Calculated properties

| Crystal | Space group | Method | ΔE_f [eV/atom] |
|---|---|---|---|
| Hf2ZrRu3Ge2Si | Amm2 | MACE-MPA-0 (machine-learned potential) | -0.86 |